Computed values

| crystal | space group | functional | result |
|---|---|---|---|
| iridium | P42/mnm | r2SCAN | CIE L* 89; redness (a*) 0.00; CIELAB yellow-blue coordinate b* 3; C* value in CIELAB color space 3 |
| Ba3(BO3)(PO4) | P63mc | r²SCAN+SOC | magnitude of the valence-band spin splitting 0.00 meV; spin splitting of the conduction band 0.00 meV |